When an O atom (of a hydroxyl; neighbours Ga at 1.94 Å (which has 4 O), Zn at 2.07 Å (4 O), Zn at 2.44 Å (5 O); H at 0.990 Å; 0.99 Å from the defect) at interstitial H (charge -1; as a hydroxyl; nearest metals Ga at 2.4 Å, Ga at 2.5 Å, Zn at 2.5 Å, Zn at 3.2 Å and In at 3.4 Å) in InGaZnO4 (amorphous, low density, 4.75 g/cm³) is calculated with LAK ΔSCF on r2SCAN geometries (remark: a learned potential made the glass; metals trap two of the electrons, and in HSE06 such forms are almost never as stable as charge +1; includes a lasting rearrangement of the glass; without the cell's charged background, about 0.2 eV higher per unit of positive charge), the O 1s binding energy relative to the average for oxygen in the defect-free film is 1.64 eV.
When an O atom (bonded to H and C, and to Ta of the surface) of intact adsorbed HCOOH on clean, distorted cubic TaN(100) surface (adsorbate coverage of 0.65 per nm²) is calculated with RPBE ΔSCF on r2SCAN+rVV10 geometries (remark: not checked against measurements; the thin slab distorts; the surface is metastable, as it has a lower form; the slab is probably too thin, so it may be 0.4 eV off; at best metastable, as a reacted form is lower), the O 1s CLS with the bare substrate's work function added, vs. gaseous HCOOH (O site bonded to H and C) is -3.97 eV.
We ran HSE06 ΔSCF on r2SCAN geometries on aluminum on the lanthanum site (Al_La) in hexagonal La2O3 (charge 0, atom: O with 5 La at 2.40 to 2.84 Å, 3.6 Å from the defect) (remark: such values missed their lab check) and found that its O 1s core-level shift relative to the same site in the perfect crystal is -0.28 eV and its O 1s core-level binding energy shift relative to the average over O sites in the perfect crystal is -0.55 eV.
When an O atom (bonded to C; 5.3 Å above the adsorbate-free surface's top heavy atom) of intact adsorbed Mo(CO)6 on bare monoclinic HfO2(-111) (coverage 0.76 per nm²) is calculated with r2SCAN ΔSCF on r2SCAN+rVV10 geometries (remark: not checked against measurements), the core-level O 1s binding-energy shift (relative to O bonded to C in gaseous hexacarbonylmolybdenum) is -1.90 eV, the initial-state part of the O 1s shift (relative to O bonded to C in gaseous hexacarbonylmolybdenum) is -0.86 eV and the final-state (screening) part of the O 1s shift (relative to O bonded to C in gaseous hexacarbonylmolybdenum) is -1.04 eV.